trigonal Cd3Mg3S5Se in P3m1, no. 156 | PBEsol | reciprocal of the direction-averaged inverse hole effective mass: 0.511 mₑ
trigonal Mo4S3Se3Te2 in P3m1, no. 156 | LDA (remark: doubtful: the gap is so narrow that the bands may be inverted) | reciprocal of the direction-averaged inverse hole effective mass: 0.819 mₑ
trigonal Ga3InTeSe3 in P3m1, no. 156 | PBE+D3(BJ) | reciprocal of the direction-averaged inverse hole effective mass: 0.135 mₑ | Voigt–Reuss–Hill shear modulus: 17.00 GPa | polycrystalline Young's modulus (Hill): 42.53 GPa | second-order elastic constant C11: 77.19 GPa | second-order elastic constant C12: 21.06 GPa
rhombohedral GaAlO3 in R3c, no. 161 | PBE | reciprocal of the direction-averaged inverse hole effective mass: 1.529 mₑ
trigonal Mo2SeTe3 in P3m1, no. 156, (0001) biaxial strain, ε = +0.75% | PBE | reciprocal of the direction-averaged inverse hole effective mass: 1.262 mₑ
WMoS4, two-dimensional crystal, in-plane uniaxial ε = +4.5%, ⊥ shortest lattice translation | PBE | reciprocal of the direction-averaged inverse hole effective mass: 2.008 mₑ | energy relative to the unstrained structure: 21.50 meV per atom | in-plane uniaxial stress (+ tensile, − compressive): 5.149 N/m
CsCl-type CsI in Pm-3m, at 8 GPa | PBEsol+D3(BJ) | reciprocal of the direction-averaged inverse hole effective mass: 0.494 mₑ
ilmenite NaSbO3, (0001) biaxial strain, ε = -1% | PBEsol (remark: doubtful) | reciprocal of the direction-averaged inverse hole effective mass: 4.192 mₑ
trigonal InGa2P3 in P3m1, no. 156 | PBEsol | reciprocal of the direction-averaged inverse hole effective mass: 0.194 mₑ
rhombohedral AlGaIn2S6 in R3, no. 146 | PBEsol | reciprocal of the direction-averaged inverse hole effective mass: 0.631 mₑ
B-Ta2O5, under biaxial strain of +2.4% in the (001) plane, other dimensions fixed | r2SCAN | reciprocal of the direction-averaged inverse hole effective mass: 4.295 mₑ | energy relative to the unstrained structure: 14.69 meV per atom | average in-plane normal stress (+ tensile, − compressive): 8.276 GPa
MgZnSn2O6 in R3 | mBJ | reciprocal of the direction-averaged inverse hole effective mass: 2.169 mₑ